According to DFT-r2SCAN, the Y_{In}-V_{In} complex in bixbyite In2O3 (in the lowest-lying minimum on its diffusion path) (remark: a rival form or path lies close; not checked against measurements) has a lowest principal value of the force dipole tensor at defect charge q = -3, Fermi level at the top of the valence band (positive when it dilates the crystal) of 10.2 eV, a middle eigenvalue of the elastic dipole tensor, charge state -3, EF at the valence band maximum (positive for lattice expansion) of 13.1 eV and a P_max(q = -3, EF = E_VBM), largest eigenvalue of the elastic dipole tensor (positive = expansion) of 18.0 eV.